Computed values

cubic AlMoTiW [F$\bar{4}$3m]
functional: revTPSS
density of states within about 0.2 eV of the Fermi level: 1.018 states/eV per atom
mean Fermi velocity: 2.535 10⁵ m/s

hexagonal BiInSr [P6$_3$/mmc]
functional: PBEsol
density of states within about 0.2 eV of the Fermi level: 0.379 states/eV per atom

hexagonal GePd$_2$ [P6$_3$/mmc], at 12 GPa
functional: PBEsol
density of states within about 0.2 eV of the Fermi level: 0.483 states/eV per atom

cubic CoMo [Pm$\bar{3}$m], on the lattice of WMo
functional: AM05
density of states within about 0.2 eV of the Fermi level: 1.665 states/eV per atom
spin polarisation near the Fermi level: -18.69 %
largest spin moment on one atom: 1.673 μB

Cu6Ir3Pt [P-6m2]
functional: PW91
density of states within about 0.2 eV of the Fermi level: 0.936 states/eV per atom

hexagonal AgAl [P$\bar{6}$m2], +1.6% biaxial strain in the (0001) plane, other dimensions held
functional: WC
density of states within about 0.2 eV of the Fermi level: 0.251 states/eV per atom
mean Fermi velocity: 9.690 10⁵ m/s

hexagonal HfN$_2$Zr [P$\bar{6}$m2], +0.8% biaxial strain in the (0001) plane
functional: TPSS
density of states within about 0.2 eV of the Fermi level: 0.247 states/eV per atom

Ge5Si2C [P3m1], -3% uniaxial strain along [11-20]
functional: PBE
remark: doubtful
density of states within about 0.2 eV of the Fermi level: 0.087 states/eV per atom